First-principles data

dissociative electron attachment to gas-phase WHCl2 yielding WHCl⁻ + Cl | r2SCAN-D4//ωB97X-D3(BJ) (remark: not checked against measurements) | thermochemical onset at 0 K 3.16 eV
the gas-phase dissociative ionization e⁻ + Al(C5Me5) → Al + C5Me5⁺ + 2 e⁻ | B2GP-PLYP-D3(BJ)//ωB97X-D3(BJ) (remark: not checked against measurements) | thermochemical onset at 0 K 10.56 eV